Simulation summary

Compound & Case & Method & Remark & Solution energy (taking up rock-salt CaO and giving off monoclinic HfO2) [eV per Ca] \\
\hline
a free-standing (001) film of 6 cation layers cut from polar orthorhombic (Pca21) HfO2 & polar axis c, 1×2 cell, with 2 × (OH⁻ added on the positive face and H⁺ added on the negative face), doped with 1 Ca for Hf and 1 O vacancy per 52 Å² cell, dopants in the outermost cation layer at the polarization's negative face & one-shot HSE06 on r²SCAN+rVV10 orbitals and geometries & not checked against measurements & -1.048 \\